Simulation summary

With r2SCAN meta-GGA, we obtain for a KMnO₄(210) slab [#62] (terminated by O over O and KMnO₂) a calculated band gap energy at the crystal face of 1.99 eV. With HSE06 hybrid DFT, we obtain for Va$_\text{As}$ in BaCaMgAsP [No. 36] (remark: further charges may be stable) an ε(+2/+1) − E$_v$ of 0.47 eV, an E$_c$ − ε(+2/+1) of 0.84 eV, an ε(+1/0) − E$_v$ of 1.29 eV and an E$_c$ − ε(+1/0) of 0.02 eV.